First-principles data

tungstic oxide (WO$_3$) (No. 197) | r2SCAN+rVV10 | ρ: 7.43 g/cm^3 | energy above the convex hull of competing phases: -65 meV per atom | cohesive energy of the solid: 6.57 eV/atom; vs expt.: WO3 (P21/c): density 7.16 g/cm³, cohesive energy 2439.8 kJ/mol (atomisation enthalpy at 298 K)
RbTlMgF$_6$ (No. 74), ISPIN = 1 | r²SCAN | E$_f$: -2.85 eV/atom
Na$_5$FeO$_3$ (No. 8) | r²SCAN | E$_f$: -1.23 eV/atom
Eu$_2$Pt (No. 205) | PBE | E$_f$: -0.74 eV/atom